Computed values

Calculations on S on P's site at the P core of the Lomer edge dislocation in InP (F-43m) (Burgers vector 1/2⟨110⟩, line along ⟨110⟩, glide plane (001), core structure: 5/7 ring, one defect per 16.7 Å of line) with HSE06 on r2SCAN geometries (remark: the same calculation in r2SCAN missed its lab check in Si; includes the potential of a charged line, which depends on the cell; the crystal between the cell's cores is strongly sheared) yield a binding energy to the dislocation (positive = attractive) at a Fermi level 0.44 eV above the VBM of 0.19 eV and a binding energy to the dislocation (positive = attractive) at a Fermi level 0.91 eV above the VBM of 0.19 eV.